{"compound": "pristine anatase TiO2(101)", "system": "surface O atom (bonded to 2 Ti, and to Ga of the adsorbate; level with the adsorbate-free surface's top heavy atom) beside intact adsorbed GaEt3, θ = 0.86 nm⁻²", "method": "r2SCAN+rVV10", "shortest bond length O-Ti [Å]": 1.87, "longest bond length O-Ti [Å]": 1.91, "bond length O-Ga (to the adsorbate) [Å]": 2.14}
{"compound": "uncovered (0001) face of titanium", "system": "O atom (bonded to 6 Ti of the surface) of reacted Mo(CO)6 (split into C4MoO4 (on Ti), C (on Ti), O (on Ti) and CO (on Ti)), θ = 0.84 nm⁻²", "method": "r2SCAN+rVV10", "remark": "other products may be lower", "shortest bond length O-Ti (to the surface) [Å]": 2.06, "longest bond length O-Ti (to the surface) [Å]": 2.23, "height above the adsorbate-free surface's top heavy atom [Å]": -1.2}